| compound | space group | case | method | remark | surface energy per unit area [J/m2] |
|---|---|---|---|---|---|
| TaPt8 | I4/mmm, tetragonal | (0 0 1)-oriented surface, slab thickness = 5.9 Å | PET-OMat-S (machine-learned potential) | - | 2.17 |
| YScIrNi | F-43m, cubic | (1 1 0)-oriented surface, slab thickness = 11.6 Å | rev-vdW-DF2 | doubtful: it includes the strain energy of another functional's geometry | 1.49 |
| V8Ir | I4/mmm, tetragonal | (1 1 0)-oriented surface, slab thickness = 18.8 Å | SevenNet-l3i5 (machine-learned potential) | - | 2.39 |
| strontium disulfide | C2/c, monoclinic | (0 1 0)-oriented surface, slab thickness = 4.5 Å | optB88-vdW | doubtful: it includes the strain energy of another functional's geometry | 0.83 |
| KGeVCl6 | P312, trigonal | (11-20)-oriented surface, slab thickness = 9.8 Å | HSE06 | - | 0.11 |
| La2Ni3Si2 | C2/m | (001) surface, 17.8 Å film | PBEsol | - | 1.56 |
| MnPd4 | I4/m, tetragonal | (1 1 0)-oriented surface, slab thickness = 12.9 Å | HSE06 | not the ground state; doubtful: it includes the strain energy of another functional's geometry | 1.65 |
| La3IrPd2Sn3 | P-62m, hexagonal | (10-10)-oriented surface, slab thickness = 6.5 Å | PBEsol | - | 1.21 |
| Mo2Ni | I4/mcm | (101) surface, 9.2 Å film | PBEsol | - | 3.07 |
| Sc2Rh6B | Fm-3m | (111) surface, 13.7 Å film | r2SCAN | - | 2.28 |
| YNbSi | P4/nmm | (100) surface, 7.9 Å film | PBEsol | - | 1.94 |
| ordered In0.2Al0.8Sb | I-4, tetragonal | (1 0 0)-oriented surface, slab thickness = 4.9 Å | PBEsol | - | 0.87 |
| Au4Sn2Bi3 | C2/m | (001) surface, 8.1 Å film | PET-OMAD-S (machine-learned potential) | - | 0.34 |
| Na3AuO2 | P42/mnm | (100) surface, 4.8 Å film | r2SCAN | - | 0.57 |
| Ru4RhNi | P3m1 | (11-20) surface, 6.7 Å film | HSE06 | doubtful: it includes the strain energy of another functional's geometry | 3.25 |
| BiGaTeO6 | P312, trigonal | (11-20)-oriented surface, slab thickness = 10.4 Å | LDA | doubtful: it includes the strain energy of another functional's geometry | 1.34 |
| CsPb2F5 | I4/mmm, tetragonal | (1 0 0)-oriented surface, slab thickness = 11.8 Å | PBEsol | doubtful: the cell's symmetry or starting geometry may have kept it from a lower structure | 0.24 |
| Zr2TiC2 | C2/m | (010) surface, 7.0 Å film | PET-OMat-S (machine-learned potential) | - | 1.55 |
| Ca3Mg3In2Ga | P-62m | (10-10) surface, 20.6 Å film | r2SCAN+D3(BJ)-ATM | - | 1.01 |
| YAuSi | P63mc, hexagonal | (11-20)-oriented surface, slab thickness = 6.4 Å | HISS+SOC | doubtful: it includes the strain energy of another functional's geometry | 1.63 |
| CsMgTlTe2 | C2/m, monoclinic | (0 1 0)-oriented surface, slab thickness = 7.0 Å | AM05 | doubtful: it includes the strain energy of another functional's geometry | 0.26 |
| epsilon-Cu3Sn | Pmmn, orthorhombic | (0 0 1)-oriented surface, slab thickness = 14.3 Å | HSEsol | doubtful: it includes the strain energy of another functional's geometry | 1.10 |
| W3B | Cmcm, orthorhombic | (0 1 0)-oriented surface, slab thickness = 9.2 Å | PBEsol | - | 3.44 |
| Si3CGe2 | P3m1 | (11-20) surface, 3.6 Å film | rev-vdW-DF2 | doubtful: it includes the strain energy of another functional's geometry | 0.61 |
| Ti2Ni3Cu3 | R32, rhombohedral | (10-10)-oriented surface, slab thickness = 7.8 Å | MACE-MPA-0 (machine-learned potential) | - | 1.78 |
| Mg5YAg6 | P2/m, monoclinic | (0 0 1)-oriented surface, slab thickness = 14.2 Å | HSE06 | doubtful: it includes the strain energy of another functional's geometry | 0.86 |
| TiNb3C2As2 | P3m1, trigonal | (11-20)-oriented surface, slab thickness = 6.5 Å | HSE06 | doubtful: it includes the strain energy of another functional's geometry | 2.47 |
| ZrMoGe | Pnma | (001) surface, 8.3 Å film | HSE12s | doubtful: it includes the strain energy of another functional's geometry | 2.49 |
| CoCr2Se4 | C2/m, monoclinic | (1 1 0)-oriented surface, slab thickness = 10.2 Å | MACE-MPA-0 (machine-learned potential) | - | 0.50 |
| tin(II) sulfide | I4/m, tetragonal | (1 1 0)-oriented surface, slab thickness = 11.8 Å | LDA | doubtful: it includes the strain energy of another functional's geometry | 0.20 |
| CsRbBi2S4 | C2, monoclinic | (1 0 0)-oriented surface, slab thickness = 11.8 Å | LDA | doubtful: it includes the strain energy of another functional's geometry | 0.28 |
| MgYAu2 | P63/mmc, hexagonal | (10-10)-oriented surface, slab thickness = 4.0 Å | LDA | doubtful: it includes the strain energy of another functional's geometry | 1.88 |